DFT results

Compound; Space group; System; Functional; DFT-PBEsol per-axis ⟨u²⟩^(1/2) of Ca at T = 298 K [angstrom]
CaY2Co2; R-3m; element: Ca; PBEsol, harmonic; 0.133